{"compound": "amorphous InGaZnO4", "system": "Ga atom (bonded to 4 O; 3.24 Å from the defect) at interstitial H (charge +1; as a hydroxyl; nearest metals In at 2.3 Å, Ga at 2.4 Å, In at 2.5 Å, Ga at 2.6 Å and Ga at 2.9 Å)", "method": "LAK on r2SCAN geometries", "remark": "such values missed their lab check; a learned potential made the glass", "quadrupole coupling C_Q of ⁷¹Ga [MHz]": 15.7}
{"compound": "amorphous Ga2O3", "system": "Ga atom (bonded to 4 O; 3.69 Å from the defect) at interstitial H (charge +1; as a hydroxyl; nearest metals Ga at 2.4 Å, Ga at 2.5 Å, Ga at 2.5 Å, Ga at 2.7 Å and Ga at 2.8 Å)", "method": "r2SCAN meta-GGA", "remark": "such values missed their lab check; a learned potential made the glass; the sign means little, as η is near 1", "quadrupole coupling C_Q of ⁷¹Ga [MHz]": -9.2, "field-gradient asymmetry η": 0.99}